First-principles data

Compound  Space group  Case  Method  Remark  Result
Si  -  C in an interstitial position (C_i), charge +1, spin 1/2, about C2v symmetry, nucleus: Si with 4 Si at 2.34 to 2.36 Å, 5.32 Å from the atom with the most spin, mean of 4 alike  DD-PBE0 on HSE06 geometries  -  Voronoi atomic spin population ρ 0.011 electrons
cubic diamond (C)  -  F substitutional (FC), charge -1, spin 1, about C3v symmetry, nucleus: C with 4 C at 1.54 to 1.55 Å, 2.51 Å from the atom with the most spin, mean of 3 alike  r2SCAN on HSE06 geometries  -  Voronoi atomic spin population ρ 0.014 electrons
4H-SiC  P63mc  vacancy of Si next to interstitial H, 4H polytype, charge -1, spin 1, on the hexagonal site of Si, about C3v symmetry, nucleus: Si with 4 C at 1.88 to 1.89 Å, 4.65 Å from the atom with the most spin, mean of 3 alike  r2SCAN on HSE06 geometries  -  Voronoi atomic spin population ρ 0.003 electrons
monoclinic HfO2  -  O vacancy defect (VO), charge -1, spin 1/2, on the O site with 4 Hf at a mean 2.20 Å, about C1 symmetry, nucleus: Hf with 6 O at 2.09 to 2.21 Å, 3.26 Å from the atom with the most spin  HSE  -  Voronoi atomic spin population ρ 0.202 electrons; integrated s spin density inside the atomic PAW sphere 0.001 electrons; atomic p spin population ρ_p (PAW sphere) 0.003 electrons; d-projected spin magnetization within the atom's PAW sphere 0.141 electrons
alpha-quartz SiO2  -  F-P pair (FO–PSi), charge -1, spin 1/2, about C1 symmetry, nucleus: P with 3 O at 1.62 to 1.74 Å and 1 Si at 2.47 Å, part of the defect and with the most spin  DD-PBE0 on HSE06 geometries  this charge is never the stable one  Voronoi atomic spin population ρ 0.407 electrons
beta-Si3N4  -  Ta in an interstitial position (Ta_i), charge 0, spin 1/2, about S6 symmetry, nucleus: Si with 4 N at 1.73 to 1.75 Å, 3.48 Å from the atom with the most spin, mean of 6 alike  r2SCAN on HSE06 geometries  -  Voronoi atomic spin population ρ 0.002 electrons